PBEsol ΔSCF on r2SCAN+rVV10 geometries predicts that a surface Ta atom (bonded to 10 Ta, and to Si and I of the adsorbate; 0.1 Å above the adsorbate-free surface's top heavy atom) beside reacted SiH2I2 (split into SiH (on Ta), H (on Ta) and 2 × I (on Ta)) on uncovered (110) face of tantalum (coverage 0.81 per nm²) (remark: its lab check passed, but had no case like this; other products may be lower) has a core-level Ta 4f7/2 binding energy (from the Fermi level, calibrated to one measured line) of 22.15 eV and a core-level Ta 4f7/2 binding-energy shift (relative to the substrate's own line) of 0.59 eV.